DFT results

Calculations on the (11-21) surface of ThRu3B2 (P6/mmm) with DFT-r2SCAN yield a surface energy σ of 2.08 J m-2. Calculations on the (110) face of ThTl3 (Pm-3m) with DFT-r2SCAN yield a surface energy σ of 0.87 J m-2. Calculations on the (120) face of PbHfO4 (P2/c) with r2SCAN+rVV10 yield a surface energy σ of 1.47 J m-2. Calculations on the (110) face of Hf2SnSb3 (P-4m2) with r2SCAN+rVV10 yield a surface energy σ of 1.00 J m-2. With DFT-PBE, we obtain for the (11-1) face of YNbN2 (Cm) a surface energy σ of 1.71 J m-2. With r2SCAN+D4, we obtain for the (0001) face of 2H-CdI2 a surface energy σ of 0.08 J m-2. With r2SCAN+rVV10, we obtain for the (100) face of LuRhPo (F-43m) a surface energy σ of 1.26 J m-2. Calculations on the (221) face of CsCl-type AuCd with DFT-r2SCAN yield a surface energy σ of 0.80 J m-2. Calculations on the (001) face of Ba3Al8 (I4/mmm) with DFT-PBE yield a surface energy σ of 0.21 J m-2. Calculations on the (001) face of LaB2N3 (C2221) with r2SCAN+rVV10 yield a surface energy σ of 1.52 J m-2. With DFT-r2SCAN, we obtain for the (101) face of NaAuSn (Pnma) a surface energy σ of 0.48 J m-2. Calculations on the (10-11) face of AcIr3B2 (P6/mmm) with DFT-r2SCAN yield a surface energy σ of 1.19 J m-2. With DFT-r2SCAN, we obtain for the (012) face of KAu3Sn3 (Pmmn) a surface energy σ of 0.46 J m-2. With r2SCAN+rVV10, we obtain for the (20-5) face of Ca3La8N9H2 (C2/m) a surface energy σ of 0.88 J m-2. With DFT-PBE, we obtain for the (111) face of La3Tl (Pm-3m) a surface energy σ of 0.71 J m-2. Calculations on the (111) face of CeRu2OsB2 (Cmmm) with r2SCAN+rVV10 yield a surface energy σ of 2.72 J m-2. Calculations on the (001) surface of HfZrO4 (P21) with DFT-r2SCAN yield a surface energy σ of 1.64 J m-2. With r2SCAN+rVV10, we obtain for the (010) face of marcasite-type RuSb2 (Pnnm) a surface energy σ of 1.44 J m-2. Calculations on the (101) surface of SrPt2Ge2 (I4/mmm) with DFT-PBE (remark: perhaps lowered by a distortion) yield a surface energy σ of 0.70 J m-2. Calculations on the (10-11) face of AgScSe2 (P-3m1) with r2SCAN+rVV10 yield a surface energy σ of 0.58 J m-2. Calculations on the (110) face of CuAl2-type Ta2Ni (ISPIN = 1) with DFT-r2SCAN yield a surface energy σ of 2.96 J m-2. Calculations on the (311) face of Heusler Ni2TaAl (ISPIN = 1) with DFT-r2SCAN yield a surface energy σ of 2.63 J m-2. With r2SCAN+rVV10, we obtain for the (110) surface of Y3PbC (Pm-3m) a surface energy σ of 1.43 J m-2. With r2SCAN+rVV10, we obtain for the (111) face of L12 ThRh3 a surface energy σ of 2.10 J m-2.